DFT results

r2SCAN run on Ta3Ru2 [P4/mmm] finished: N(EF) including spin-orbit coupling = 0.80 per eV per atom, E_coh (SOC) = 7.28 eV atom⁻¹
r2SCAN+rVV10 run on Al₂Mg₅Sb₆ [#55] finished: N(EF) including spin-orbit coupling = 0.08 per eV per atom
r2SCAN run on IrMg₂RuSn₄ [#38] finished: N(EF) including spin-orbit coupling = 0.33 per eV per atom
r2SCAN run on Mg2AuAs [Amm2] finished: N(EF) including spin-orbit coupling = 0.26 per eV per atom
r2SCAN run on Cu₂SnY [#194] finished: N(EF) including spin-orbit coupling = 0.46 per eV per atom
r2SCAN run on Ba₄Bi₃LaO₁₂ [#229] finished: N(EF) including spin-orbit coupling = 0.18 per eV per atom
r2SCAN run on GaSn₃Sr [#12] finished: N(EF) including spin-orbit coupling = 0.38 per eV per atom
r2SCAN run on Ag₅Pt₂ [#12] finished: N(EF) including spin-orbit coupling = 0.29 per eV per atom
r2SCAN run on B₂Ca₃IrNi₆ [#166] finished: N(EF) including spin-orbit coupling = 0.55 per eV per atom, E_coh (SOC) = 4.75 eV atom⁻¹
r2SCAN run on BaIn₄Pt₃ [#123] finished: N(EF) including spin-orbit coupling = 0.50 per eV per atom
r2SCAN run on AuGePd₁₄ [#38] finished: N(EF) including spin-orbit coupling = 1.27 per eV per atom
r2SCAN run on Ir9In5B4 [P-62m] finished: N(EF) including spin-orbit coupling = 0.35 per eV per atom
r2SCAN run on AgAu₃GaZn [#11] finished: N(EF) including spin-orbit coupling = 0.27 per eV per atom
r2SCAN run on Au₂Ca₈Cu [#8] finished: N(EF) including spin-orbit coupling = 0.77 per eV per atom
r2SCAN run on RuTa₁₁ [#71] finished: N(EF) including spin-orbit coupling = 1.01 per eV per atom, E_coh (SOC) = 7.50 eV atom⁻¹
r2SCAN run on Au₂LaMgZn₂ [#164] finished: N(EF) including spin-orbit coupling = 0.58 per eV per atom
r2SCAN run on CoIrGe4 [P4/mmm] finished: N(EF) including spin-orbit coupling = 0.41 per eV per atom
r2SCAN run on La₂Ni₃Sb₄ [#115] finished: N(EF) including spin-orbit coupling = 0.44 per eV per atom
r2SCAN run on AlPb₂Zr₅ [#140] finished: N(EF) including spin-orbit coupling = 0.87 per eV per atom
r2SCAN+rVV10 run on tin(II) telluride [#63] finished: N(EF) including spin-orbit coupling = 0.012 per eV per atom
r2SCAN run on Al₂Au₂Y [#139] finished: N(EF) including spin-orbit coupling = 0.46 per eV per atom
r2SCAN run on Zr2FeIr3Si4 [P-4m2] finished: N(EF) including spin-orbit coupling = 0.46 per eV per atom, E_coh (SOC) = 6.20 eV atom⁻¹
r2SCAN run on 12L-perovskite Ba₄CeIr₃O₁₂ finished: N(EF) including spin-orbit coupling = 0.41 per eV per atom
r2SCAN run on TaNb6W [Amm2] finished: N(EF) including spin-orbit coupling = 1.17 per eV per atom, E_coh (SOC) = 6.66 eV atom⁻¹
r2SCAN run on Hf₅Si₆Ti₅ [#38] finished: N(EF) including spin-orbit coupling = 0.42 per eV per atom, E_coh (SOC) = 5.93 eV atom⁻¹
r2SCAN run on Au₂Sc₇Se₂ [#44] finished: N(EF) including spin-orbit coupling = 0.71 per eV per atom
r2SCAN+rVV10 run on Br₅PuTh [#11] finished: N(EF) including spin-orbit coupling = 0.41 per eV per atom
r2SCAN run on CaSn₃Sr [#63] finished: N(EF) including spin-orbit coupling = 0.29 per eV per atom
r2SCAN run on BaAuIn2Sn [I4mm] finished: N(EF) including spin-orbit coupling = 0.33 per eV per atom
r2SCAN+rVV10 run on PSb₂Y₃ [#164] finished: N(EF) including spin-orbit coupling = 0.13 per eV per atom
r2SCAN run on Ga₅HfMn₂ [#139] finished: N(EF) including spin-orbit coupling = 0.32 per eV per atom
r2SCAN run on In₂MgSn [#65] finished: N(EF) including spin-orbit coupling = 0.39 per eV per atom